aqueous-phase [Mn(C₄H₃O₆)(H₂O)₃]−, octahedral, sextet, ligand bound by 1 alcohol O and 2 carboxyl O, protonated at alcohol O; ligand, in any protonation state: L-tartrate by B3LYP-D4/C-PCM with no outer waters => bond length from Mn to the ligand's alcohol O 2.057 Å, shortest bond length from Mn to the ligand's carboxyl O 2.209 Å, longest bond length from Mn to the ligand's carboxyl O 2.214 Å, shortest bond length from Mn to water 2.261 Å, longest bond length from Mn to water 2.273 Å